SrTiO3(001) (tetragonal, TiO2-terminated), bare before adsorption of 14.9 HF per nm², 1.21 nm² slab cell / r2SCAN+rVV10 (remark: a rebuilt layer, which a real surface needn't reach; from a provisional projection) / average ICOHP of the intact Sr–O back bonds before surface modification (lifted surface Sr bonded to 5 added F): -0.61 eV / ⟨ICOHP⟩ of intact Sr–O back bonds after modification (lifted surface Sr carrying 5 added F): -0.61 eV
hexagonal La2O3(0001) with 3.3 HCl nm⁻² adsorbed on the initially clean surface, 1.20 nm² slab cell / r2SCAN+rVV10 (remark: a rebuilt layer, which a real surface needn't reach; from a provisional projection) / initial mean ICOHP of intact La–O backbonds, surface La later bonded to 1 added Cl: -3.28 eV / post-modification mean ICOHP of surviving back bonds to O at surface La bonded to 1 added Cl: -3.12 eV